Simulation summary

Formula & Space group & Case & Functional & Remark & Result \\
\hline
Cl6 Sb1 Tl1 & C2/m, #12 & - & DFT-r2SCAN & - & bulk modulus 9 GPa \\
In1 O8 Sc3 Sr2 & Cm, #8 & - & DFT-PBEsol & - & volume per atom 12.6 Å³ per atom \\
InGeSb & R-3m & - & PET-OMAD-S (machine-learned potential) & - & VRH shear modulus G 17.89 GPa; VRH-averaged elastic modulus E 47.05 GPa; c11 62.87 GPa; c12 32.05 GPa; c13 27.23 GPa; c33 84.65 GPa \\
Ba2GeO4 & Ama2 & - & SevenNet-l3i5 (machine-learned potential) & - & heat of formation -2.43 eV per atom \\
Au1 Ba2 Cu1 O4 & P4/mmm, #123 & (100) plane strained biaxially by -1% & PBEsol+D3(BJ) & - & computed electronic band gap 0.00 eV \\
Pt2CoAl3 & P4/mmm & - & MS0 & - & DOS within ~0.2 eV of EF 0.331 states/eV per atom \\
As2 Ba2 O1 Sr2 & I4/mmm, #139 & - & MACE-MPA-0 (machine-learned potential) & - & volume per atom 30.3 Å³ per atom \\
Ag1 Cu3 Mg1 Sc1 & R3m, #160 & - & optB86b-vdW & - & computed electronic band gap 0.00 eV \\
Hf1 Ni1 Pt1 Si2 & I4̄m2, #119 & - & PET-OMat-S (machine-learned potential) & - & heat of formation -0.77 eV per atom \\
Au3 Ta1 & P6₃/mmc, #194 & - & DFT-PBEsol & - & heat of formation 0.03 eV per atom \\
C3 N2 Ti6 & C2/m, #12 & - & DFT-r2SCAN & - & computed electronic band gap 0.00 eV \\
Be2 Cd1 S5 Zn2 & R3m, #160 & - & DFT-PBEsol & - & volume per atom 18.1 Å³ per atom \\
Al1 Ga3 P4 & P3m1, #156 & - & DFT-r2SCAN & - & lowest optical phonon frequency at Γ (imaginary shown as negative) 68.02 cm-1 \\
wolframite-type scandium orthoniobate & P2/c, #13 & - & SevenNet-l3i5 (machine-learned potential) & - & volume per atom 12.1 Å³ per atom \\
Al2 Ni1 Rh1 & Fm3̄m, #225 & - & DFT-HSE06 & doubtful: it includes the strain energy of another functional's geometry & heat of formation -0.98 eV per atom \\
Zr3Au2Cd & P4/mmm & - & HSE03+SOC & - & computed electronic band gap 0.00 eV \\